When the recoil ejection of Cl from the surface of Cl-terminated Si(111) (one Cl per surface Si atom) (kick 25° from the outward normal at a random open azimuth to the Cl atom, which has 1 Cl-Si bond to the surface and is outermost, 1.15 nm² cell at 0 K) is calculated with RPBE on r²SCAN geometries (remark: the same calculation in r2SCAN missed its lab check on differences between elements' cohesive energies), the energy to remove a neutral Cl atom to infinity without relaxation is 3.68 eV.